Simulation summary

a-TiO<sub>2</sub> slab with 4.1 surface OH per nm², tetraisopropoxohafnium adsorbed, lateral cell area: 1.46 nm²; r2SCAN+rVV10 (remark: not checked against measurements; one patch of a glass that a learned potential made); energy change on adsorption of the intact molecule (negative if bound): -3.03 eV
amorphous InGaZnO<sub>4</sub> surface with OH at an areal density of 6.9 nm⁻², surface O atom (bonded to 2 Zn, and to B of the adsorbate; accepting an H bond from O; 1.2 Å below the adsorbate-free surface's top heavy atom) beside intact adsorbed BCl3, areal coverage of 0.86 per square nanometer; HSE06 ΔSCF on r2SCAN+rVV10 geometries (remark: its lab check passed, but had no case like this; one small patch, and a learned potential made the glass; the surface is metastable, as it has a lower form; a bond of the surface opens); O 1s core-electron binding energy (CEBE) from the adsorbate-free substrate's vacuum level on a scale anchored to one measured line: 535.98 eV; oxygen 1s core-electron binding energy shift (ΔCEBE) from the same level in the substrate: 1.45 eV
non-crystalline SiOCN with 11 atom % H (represented by Si<sub>40</sub>O<sub>40</sub>N<sub>18</sub>C<sub>10</sub>H<sub>14</sub>), reaction Si-O + H2 → Si-H + H-O of one molecule with one Si-O bond, lowest obtained in a survey of bonds of the same type; r2SCAN+rVV10 (remark: barely checked against measurements; the glass is a bond-switching model; probably about 0.2 eV too low, to judge by coupled cluster on molecules); energy of the activated complex relative to the free gas and the bare glass: 1.71 eV
Ag (Fm-3m), vacancy-trapped oxygen, relative to the vacancy-free host, O adjacent to 4 Ag, H<sub>2</sub>O as O source and H<sub>2</sub> as by-product; RPBE on rescaled r2SCAN geometries (remark: not checked against measurements); heat of solution without zero-point correction: 3.15 eV; heat of solution with the ZPE correction calculated in r2SCAN: 2.90 eV
a-Al<sub>2</sub>O<sub>3</sub> slab with 7.2 surface OH per nm², reaction CHO2* + H* → H2 + CO2* at a full inhibitor layer of HCOOH (bound by HCOOH + OH* → CHO2* + H2O; 4.5 per nm²), lateral cell area: 1.11 nm²; rev-vdW-DF2//r2SCAN+rVV10 (remark: r2SCAN+rVV10 missed its lab check on layers' densities and losses; one patch of a glass that a learned potential made; the slab has a lower form); largest local barrier along the path, from an on-path minimum: 1.94 eV
monoclinic Hf<sub>0.5</sub>Zr<sub>0.5</sub>O<sub>2</sub>, space group P21/c, doped with barium (3.12% of cation sites) and containing 1.56% compensating oxygen vacancies, in-plane lattice fixed to the polar phase's (001) plane at +2% biaxial strain, most stable orientation of this phase, one Zr<sub>16</sub>Hf<sub>15</sub>BaO<sub>63</sub> special quasirandom structure; r2SCAN+rVV10; mean Born charge of barium: 2.89 e; mean Born charge of hafnium: 5.18 e; mean Born charge of zirconium: 5.24 e; mean Born charge of oxygen: -2.61 e
Cu (Fm-3m), (111) cleavage through a layer of substitutional Ag on Cu sites, Ag areal density 4.52 nm⁻², i.e. 1 per 4 in-plane primitive cells, uncharged cell, interlayer spacing 2.06 Å at the cut; PBEsol on rescaled r2SCAN geometries (remark: not checked against measurements); change in unrelaxed cleavage energy per Ag atom with respect to the pristine crystal: -0.40 eV; critical stress σ<sub>c</sub> for rigid cleavage, estimated at the r²SCAN peak-stress opening: 21.6 GPa; peak traction change Δσ<sub>max</sub>/σ<sub>max</sub>,0 relative to the pure crystal (estimated at the r²SCAN peak opening): -8.8 %
MgNi<sub>6</sub>Si<sub>6</sub> (P6/mmm), r2SCAN-relaxed structure; r2SCAN; (ρ₀λ)_a, constant mean free path: 23.7 ×10⁻¹⁶ Ω m²; ρ₀λ product along c (constant mean free path approximation): 8.42 ×10⁻¹⁶ Ω m²; resistivity scaling figure of merit ρλ (constant-λ approximation, from orientation-averaged σ): 14.8 ×10⁻¹⁶ Ω m²
gas-phase reaction [Sc(NHMe)3]2 → 2 Sc(NHMe)3; a collision-limit estimate on ωB97M(2)//PBE0-D3(BJ) (remark: not checked against measurements); maximum possible log10 k∞ at 200 °C, k∞ in s⁻¹: -8.7; maximum possible log10 k∞ at 300 °C, k∞ in s⁻¹: -3.7; maximum possible log10 k∞ at 400 °C, k∞ in s⁻¹: -0.2
amorphous-phase Si<sub>2</sub>N<sub>2</sub>O, reaction Si-N + HBr → Si-Br + H-N of one molecule with one Si-N bond, attack at Si bearing 1 O and 3 N, on one 1.87 Å bond picked for its low-lying product, the leaving N shared by 3 Si at 89° and 153° to the bond; PBE0-D3(BJ) on r2SCAN+rVV10 geometries (remark: a learned potential made the glass); calculated supercell bandgap at the Γ point prior to insertion of the molecule: 4.96 eV; calculated supercell band gap at Γ with the unreacted molecule nearby: 4.94 eV; calculated E<sub>g</sub>(Γ) at the transition state: 5.02 eV; calculated product-state energy gap of the cell at the Gamma point: 5.12 eV
hydroxylated rutile SnO2(110), with 4.7 terminal OH and 4.7 bridging OH per nm², surface O atom (bonded to 3 Sn; 3.3 Å below the surface's top heavy atom; one of 6 alike); r2SCAN on r2SCAN+rVV10 geometries; ground-state q<sub>Bader</sub>(O): -1.29 e; final-state partial charge on O from Bader analysis, including the charge of the core hole: -0.80 e
cubic GaP, H substitutional on P, charge state +2, off-center H, free-carrier scattering neglected, defect concentration 1×10²⁰ cm⁻³; HSE06 (partly with r2SCAN force constants) + T-matrix and Boltzmann transport (remark: the same calculation in r2SCAN missed its lab check on dopants that give free carriers; the defect's scattering is probably a little low; rough, as an atom is too loosely held to be harmonic); mean phonon-defect scattering rate τ⁻¹ at 0.5 THz from the force-constant perturbation V<sub>K</sub> alone: 0.17 ns⁻¹; mean phonon-defect scattering rate τ⁻¹ at 1 THz from the force-constant perturbation V<sub>K</sub> alone: 4.5 ns⁻¹; mean phonon-defect scattering rate τ⁻¹ at 1.5 THz from the force-constant perturbation V<sub>K</sub> alone: 110 ns⁻¹; mean phonon-defect scattering rate τ⁻¹ at 2 THz from the force-constant perturbation V<sub>K</sub> alone: 110 ns⁻¹; mean phonon-defect scattering rate τ⁻¹ at 3 THz from the force-constant perturbation V<sub>K</sub> alone: 93 ns⁻¹
substitutional Cu on the Zr site in amorphous Ni<sub>50</sub>Zr<sub>50</sub>, site-averaged; r2SCAN (remark: not checked against measurements; a learned potential made the glass; only 2 sites gave a value); formation energy of the substitutional atom, bulk Cu and Zr references: 0.42 eV
tetragonal (P42/nmc) ZrO<sub>2</sub> doped with 6.25 at.% Si (cation basis), in-plane lattice fixed to the polar phase's (001) plane at 0% biaxial strain, most stable orientation of this phase, one Zr<sub>30</sub>Si<sub>2</sub>O<sub>64</sub> special quasirandom structure; LDA (remark: the same calculation in r2SCAN+rVV10 missed its lab check; the tetragonal cell is distorted, and is tetragonal only on average); orientationally averaged static dielectric constant, clamped cell: 32.4; static relative permittivity perpendicular to the film plane, strain held fixed, 4-fold axis lying in the plane: 36.9; smallest eigenvalue of the static ε<sub>r</sub> tensor at zero strain change: 19.8; intermediate principal static κ at fixed strain: 33.5; largest principal static relative permittivity ε^S: 44.0
GaAs (F-43m), compression ∥ [100], all other σ<sub>ij</sub> = 0; r2SCAN; minimum Christoffel stiffness over all directions and polarizations (18% strain in compression): 9.3 GPa
surface-bound atomic hydrogen on palladium (111), H at its most stable site, 1.7 atoms/nm²; rev-vdW-DF2 (remark: this method missed its lab check on pure metals); reaction energy for 1/2 H<sub>2</sub>(g) → H(ads) (negative means exothermic): -0.57 eV
hydrogen-transfer step NH<sub>3</sub>* + Me-amd* → NH<sub>2</sub>* + HMe-amd* over Ru(10-11), HMe-amd: N,N'-dimethylacetamidine, Me-amd: N,N'-dimethylacetamidinate; RPBE//rev-vdW-DF2 (remark: not checked against measurements); reaction energy at infinite separation of the adsorbed species: 0.09 eV
gaseous RuCl2Br, name: bromodichlororuthenium; ωB97M-V without VV10//ωB97X-D3(BJ); dipole moment: 0.27 D
Ir(111), with a quarter layer of O in fcc hollows (2×2), C atom (bonded to 3 F and C; one of 2 alike) of intact adsorbed hexafluoroacetylacetone (enol), coverage 0.98 per nm²; r2SCAN on r2SCAN+rVV10 geometries (remark: a bond of the surface opens); ground-state q<sub>Bader</sub>(C): 1.88 e; final-state partial charge on C from Bader analysis, including the charge of the core hole: 0.92 e; core-hole-induced increase in the adsorbate's Bader electron count (overestimates CT): 0.60; full span of initial-state C 1s XPS shifts within the set of like atoms (highest − lowest): 0.15 eV
gaseous Al(vinyl)3⁺, doublet, cation of: trivinylaluminium; ωB97X-D3(BJ); Al partial atomic charge (Hirshfeld): 0.68 e; least positive Hirshfeld charge on one vinyl ligand: -0.02 e; most positive Hirshfeld charge on one vinyl ligand: 0.17 e; integrated spin density on the Al atom (Hirshfeld partitioning): 0.06; lowest Hirshfeld spin population on one vinyl ligand: -0.01; highest Hirshfeld spin population on one vinyl ligand: 0.47
gas-phase reaction In(SiMe3)3 → In(SiMe3)2 + SiMe3; ωB97M(2)//PBE0-D3(BJ) (remark: not checked against measurements); bond dissociation enthalpy at 298 K: 257.0 kJ/mol
Al3Ta (I4/mmm), interstitial N, D022 structure; r2SCAN; relaxation volume V<sub>rel</sub> calculated with a supercell of 256 lattice sites: 6.7 Å^3; shortest defect–Al distance: 1.97 Å; net atomic charge of the N defect atom from Bader analysis: -2.74 e
amorphous-phase In<sub>2</sub>O<sub>3</sub>, reaction In-O + H2O → In-OH + H-O of one molecule with one In-O bond, at one 2.19 Å bond picked as typical, with the attacked In bonded to 6 O, and the leaving O to 4 In at angles of 98°, 106° and 108° to the bond, in the product; r2SCAN+rVV10 (remark: a learned potential made the glass; other bonds change too; the molecule falls apart with no barrier; the attacked bond doesn't fully break); In–O distance for the scissile bond (attacked to departing atom): 2.24 Å; interatomic distance from the attacked In center to the O of the reacting molecule: 2.58 Å; r(O_mol···H_transferred): 2.98 Å; separation between the departing oxygen and the hydrogen being transferred: 0.99 Å
oxygen vacancy (V_O) in amorphous gallium zinc oxide with Ga:Zn = 2:1, 32 sampled electron trap sites, E<sub>F</sub> at the CBM; HISS (remark: a learned potential made the glass; not checked against measurements); fraction of sites where charge state 0 has the lowest formation energy: 100 %
Y<sub>5</sub>Ni<sub>2</sub>Bi (I4/mcm), r2SCAN-relaxed structure; r2SCAN; ⟨v<sub>F</sub>⟩: 2.25 ×10⁵ m/s
amorphous ternary oxide containing indium and gallium in a mole ratio of 1 to 5, O atom (neighbours Ga at 1.87 Å (which has 5 O), Ga at 1.88 Å (4 O), Ga at 1.96 Å (4 O); 2.87 Å from the defect) at an O vacancy (charge +2; the missing O was bonded to 2 In and 2 Ga; nearest metals Ga at 2.0 Å, In at 2.4 Å, In at 3.0 Å, Ga at 3.1 Å and In at 3.3 Å); LAK ΔSCF on r2SCAN geometries (remark: not checked against measurements; a learned potential made the glass; includes a lasting rearrangement of the glass; without the cell's charged background, about 0.2 eV higher per unit of positive charge); ΔBE(O 1s) relative to the O mean in the defect-free film: 0.32 eV
cleavage of the Si–C bond in Si(OH)<sub>3</sub>-CH(SiH<sub>3</sub>)<sub>2</sub> (model cluster for SiC or SiCO) by aqueous F⁻, explicit solvation by 3 further H2O, 1 mol dm⁻³ etchant, by an associative mechanism; ωB97M-V/SMD//B3LYP-D4 (remark: this method missed its lab check); free energy of the pre-reaction complex with respect to the isolated reactants at 25 °C: 12.7 kJ/mol; Gibbs free energy of the first transition state (Si-F bond formation) relative to the separated reactants at 25 °C: 41.6 kJ/mol; G(adduct intermediate) − G(separated reactants) at 25 °C: 29.9 kJ/mol; Gibbs energy at 25 °C of the second transition state, where the Si–C bond is cleaved and hydrogen is transferred, referenced to infinitely separated reactants: 107.0 kJ/mol; ΔG(separated reactants → product complex) at 25 °C: -49.2 kJ/mol
θ-CuAl<sub>2</sub>; r2SCAN (remark: not checked against measurements); total Fermi surface area, summed over both spins: 39.1 Å⁻²; ⟨v<sub>F</sub>⟩: 12.1 ×10⁵ m/s; density of states at the Fermi level: 0.313 states/(eV atom)
gaseous TaF5(NMe3), name: pentafluoro(trimethylamine)tantalum; ωB97M-V//ωB97X-D3(BJ); N 2p character of the vertically ionized orbital: 52 %; H 1s character of the vertically ionized orbital: 20 %; C 2p character of the vertically ionized orbital: 12 %; F 2p character of the vertically ionized orbital: 6 %; RMS radius of the orbital vacated by vertical ionization: 1.8 Å
amorphous In-Ga-Zn oxide (In:Ga:Zn = 1:1:4), Ga atom (bonded to 4 O; 3.19 Å from the defect) at interstitial H (charge -1; as H on metal; nearest metals Zn at 1.6 Å, Zn at 1.7 Å, Zn at 2.9 Å, Ga at 3.2 Å and In at 3.5 Å); r2SCAN (remark: not checked against measurements; a learned potential made the glass; usually not the lowest form at this charge; includes a lasting rearrangement of the glass; without the cell's charged background, about 0.2 eV higher per unit of positive charge; with the core hole its sign may differ); initial-state Ga 1s binding energy relative to the average for gallium in the defect-free film: 0.20 eV; initial-state Ga 1s core-level binding energy shift relative to the same atom in the defect-free structure: 0.12 eV
SiH3(NMe2) adsorbed on bare C54-TiSi2(001), undissociated, 0.64 molecules/nm²; optB88-vdW (remark: not checked against measurements; the slab relaxes otherwise than in r2SCAN+rVV10; the thin slab distorts; the surface is metastable, as it has a lower form); E<sub>ads</sub> (negative for stable adsorption): -1.70 eV
CrB-type ZrSi, relaxed using the r2SCAN functional, c the shortest axis and b the longest; r2SCAN; specific Sharvin conductance, (001) plane: 0.346 ×10¹⁵ S/m²; specific Sharvin conductance, (100) plane: 0.306 ×10¹⁵ S/m²; specific Sharvin conductance, (010) plane: 0.299 ×10¹⁵ S/m²; specific Sharvin conductance, (110) plane: 0.312 ×10¹⁵ S/m²; specific Sharvin conductance, (101) plane: 0.305 ×10¹⁵ S/m²; specific Sharvin conductance, (011) plane: 0.349 ×10¹⁵ S/m²